[PBEsol] ordered Ge0.5Sn0.5Se2, sheet, in the unit cell of ZrSnSe4: ionization potential (IP) = 5.97 eV
[PBE0@PBE] ordered W0.5Mo0.5Te2, sheet, +2% in-plane biaxial strain: ionization potential (IP) = 5.36 eV
[PBEsol] Ge2PBr, sheet, +2.4% biaxial strain in its plane: ionization potential (IP) = 5.50 eV
[HSE06] GeSe, sheet, -1% uniaxial strain in its plane, at right angles to a shortest lattice vector: ionization potential (IP) = 4.40 eV
[PBEsol] MoV2O8, sheet, uniaxial Δa/a_0 = +1%, with a the shortest lattice vector (remark: doubtful): ionization potential (IP) = 8.22 eV
[PBE] Sb2SeTe2, sheet, uniaxial Δa/a_0 = +3%, with a the shortest lattice vector: ionization potential (IP) = 5.05 eV
[PBE0@PBE] In3Se2S, sheet (remark: doubtful): ionization potential (IP) = 6.82 eV
[PBE] ordered MoS1.5Se0.5, sheet, uniaxial Δa/a_0 = +1.5%, with a the shortest lattice vector (remark: doubtful): ionization potential (IP) = 5.52 eV